Calculated properties

1. the reaction CH2CH* → CH2C* + H* on Hf/N-terminated HfN(100): rev-vdW-DF2 d(C–H) at the transition state for the bond being cleaved 1.72 angstrom, ν‡ (magnitude of the imaginary frequency, fixed slab) 771 1/cm, Q_ads^TS (Bader, net) -0.88 e, ZPVE correction to the forward barrier height -0.14 eV
2. splitting of surface-bound HCHO into surface-bound HCO and one hydrogen adatom on ruthenium (0001) precovered with methylcyclopentadienyl at an areal density of 1.9 nm⁻², in-plane cell area 1.59 nm²: rev-vdW-DF2 d(C–H) at the transition state for the bond being cleaved 1.56 angstrom, ν‡ (magnitude of the imaginary frequency, fixed slab) 689 1/cm, Q_ads^TS (Bader, net) -0.70 e, ZPVE correction to the forward barrier height -0.06 eV
3. the reaction cyclo[CH(CH3)CH2CH2CH2CH2]* → cyclo[C(CH3)CH2CH2CH2CH2]* + H* on Si-terminated ZrSi2(021) (axes c < a < b): rev-vdW-DF2 d(C–H) at the transition state for the bond being cleaved 2.15 angstrom, ν‡ (magnitude of the imaginary frequency, fixed slab) 187 1/cm, Q_ads^TS (Bader, net) -0.45 e, ZPVE correction to the forward barrier height -0.22 eV
4. hydrogen loss from adsorbed cyclo[CCH2CHCHCHCHCH2CH] forming cyclo[CCCH2CHCHCHCHCH2]* and H* on Al/Cu-terminated θ-CuAl2(101): rev-vdW-DF2 d(C–H) at the transition state for the bond being cleaved 1.57 angstrom, ν‡ (magnitude of the imaginary frequency, fixed slab) 1149 1/cm, Q_ads^TS (Bader, net) -1.41 e, ZPVE correction to the forward barrier height -0.17 eV
5. reaction TiCpCl3* → Ti(cyclo[CCHCHCHCH])Cl3* + H* on Al-terminated γ-TiAl(110) precovered with 3.7 CH3CH(CH2)CH3 per nm², in-plane cell area 1.37 nm²: rev-vdW-DF2 (remark: the surface itself rearranges; the layer rearranges into a higher form than its reference, and a lower one may exist; may include a further rebuilding of the surface) d(C–H) at the transition state for the bond being cleaved 1.54 angstrom, ν‡ (magnitude of the imaginary frequency, fixed slab) 969 1/cm, Q_ads^TS (Bader, net) -1.81 e, ZPVE correction to the forward barrier height -0.21 eV
6. the reaction CH3N(CH3)CH(O)CHN(CH3)CH3* → CH3N(CH2)CHCH(O)N(CH3)CH3* + H* on Co(0001): rev-vdW-DF2 d(C–H) at the transition state for the bond being cleaved 1.50 angstrom, ν‡ (magnitude of the imaginary frequency, fixed slab) 968 1/cm, Q_ads^TS (Bader, net) -0.88 e, ZPVE correction to the forward barrier height -0.17 eV
7. *CH2 + *O → *CH + *OH on Rh(100): rev-vdW-DF2 d(C–H) at the transition state for the bond being cleaved 1.31 angstrom, r(H···O) of the newly forming bond in the transition structure 1.31 angstrom, ν‡ (magnitude of the imaginary frequency, fixed slab) 1386 1/cm, Q_ads^TS (Bader, net) -0.79 e, ZPVE correction to the forward barrier height -0.03 eV
8. the reaction Ni(dmap)2* → Ni(CH3N(CH3)CH2C(CH3)O)(dmap)* + H* on Al/Ni-terminated NiAl(110) precovered with 1.8 dmap per nm², 1.64 nm² cell, dmap: 1-dimethylamino-2-propoxide: rev-vdW-DF2 (remark: the barrier may be too high, as the path starts above the reactants' lowest state; the layer rearranges into a higher form than its reference, and a lower one may exist; the search may have missed a lower arrangement of the layer) d(C–H) at the transition state for the bond being cleaved 2.17 angstrom, ν‡ (magnitude of the imaginary frequency, fixed slab) 311 1/cm, Q_ads^TS (Bader, net) 0.07 e, ZPVE correction to the forward barrier height -0.19 eV
9. the reaction Ir(C2H4)2(Cp)* + O* → Ir(cyclo[CCHCHCHCH])(C2H4)2* + OH* on Ir(111) precovered with 7.4 O per nm², 1.61 nm² cell: rev-vdW-DF2 d(C–H) at the transition state for the bond being cleaved 1.34 angstrom, r(H···O) of the newly forming bond in the transition structure 1.44 angstrom, ν‡ (magnitude of the imaginary frequency, fixed slab) 955 1/cm, Q_ads^TS (Bader, net) -0.23 e, ZPVE correction to the forward barrier height -0.14 eV
10. reaction (Cp)* → cyclo[CCHCHCHCH]* + H* on Si-terminated NiSi2(111) precovered with 15.6 Si per nm², in-plane cell area 1.15 nm²: rev-vdW-DF2 (remark: the barrier may be too high, as the path starts above the reactants' lowest state; the surface itself rearranges) d(C–H) at the transition state for the bond being cleaved 1.67 angstrom, ν‡ (magnitude of the imaginary frequency, fixed slab) 959 1/cm, Q_ads^TS (Bader, net) -1.18 e, ZPVE correction to the forward barrier height -0.20 eV
11. reaction Mo(CH2CHCH2)Cp(CO)2* → Mo(CH2CCH2)Cp(CO)2* + H* on Mo(321) precovered with 6.6 CO per nm², in-plane cell area 1.67 nm²: rev-vdW-DF2 (remark: the barrier may be far too high, as the path may not begin at the reactant's lowest pose) d(C–H) at the transition state for the bond being cleaved 1.52 angstrom, ν‡ (magnitude of the imaginary frequency, fixed slab) 627 1/cm, Q_ads^TS (Bader, net) -2.41 e, ZPVE correction to the forward barrier height -0.01 eV
12. Rh(CH2CHCH2)(CO)2* → Rh(CH2CHCH)(CO)2* + H* on Al/Rh-terminated RhAl(110) with 4.0 preadsorbed C2H5 per nm², in-plane cell area 1.01 nm²: rev-vdW-DF2 (remark: the barrier may be too high, as the path starts above the reactants' lowest state; the layer rearranges into a higher form than its reference, and a lower one may exist) d(C–H) at the transition state for the bond being cleaved 1.70 angstrom, ν‡ (magnitude of the imaginary frequency, fixed slab) 758 1/cm, Q_ads^TS (Bader, net) -1.17 e, ZPVE correction to the forward barrier height -0.18 eV